Simulation summary

* amorphous 1:3:6 indium-gallium-zinc oxide, Zn atom (bonded to 4 O; 2.70 Å from the defect) at interstitial H (charge -1; as H on metal; nearest metals Zn at 1.7 Å, Zn at 1.7 Å, Ga at 2.6 Å, Zn at 2.7 Å and Ga at 3.0 Å): DFT (r2SCAN) (remark: such values missed their lab check; a learned potential made the glass; usually not the lowest form at this charge) electric quadrupole interaction constant C_Q(⁶⁷Zn) 33.3 MHz, EFG asymmetry parameter η 0.38
* the aqueous cleavage of the Si-N bond of Si(OH)3-NHSi(CH3)3 (a cluster model of SiCN) by F⁻, 3 further explicit waters, etchant at 1 mol/L, an alternative to the lowest path found, associative path: ωB97M-V/C-PCM//B3LYP-D4 (remark: this method missed its lab check; ωB97M-V's Si-N barriers are far below those from measured etch rates) effective activation Gibbs energy at 25 °C (maximum rise above the lowest preceding minimum, reactants included) 84.9 kJ/mol
* amorphous In-Ga-Zn oxide (In:Ga:Zn = 4:2:3), O atom (bonded to 1 In and 2 Zn; 3.02 Å from the defect) at an O vacancy holding one H (charge +1; as H on metal; the missing O was bonded to 1 In, 1 Ga and 2 Zn; nearest metals Zn at 1.8 Å, Zn at 2.1 Å, In at 2.5 Å, Ga at 2.9 Å and Zn at 3.4 Å): DFT (r2SCAN) (remark: such values missed their lab check; a learned potential made the glass; the sign means little, as η is near 1) ¹⁷O quadrupole coupling C_Q (eQV_zz/h) 4.37 MHz, EFG asymmetry parameter η 0.91
* the aqueous equilibrium [Ge(HO2)(OH)4]⁻ + H2O ⇌ [Ge(HO2)(OH)5]²⁻ + H⁺, ligand, in any protonation state: peroxide: LC-ωPBE-D3(BJ)/SMD//B3LYP-D4 with no outer waters and a literature proton hydration energy (remark: the same calculation in ωB97M-V/SMD missed its lab check; the method's mean absolute error on like measurements is 4.1 log units) pK_a at 25 °C 20.9